First-principles data

As measured, LiBr (NaCl type, Fm-3m) has a formation enthalpy of -83.9 kcal/mol, or -1.82 eV/atom (298 K). According to PET-MAD-S 1.6+D3(BJ) (machine-learned potential), wurtzite LiBr [P63mc] has a formation energy of -1.9 eV per atom.

According to SevenNet-l3i5+D3(BJ) (machine-learned potential), SnSiO4 [C2221] has a Voigt–Reuss–Hill shear modulus of 15.13 GPa and a Hill-averaged Young's modulus of 33.82 GPa.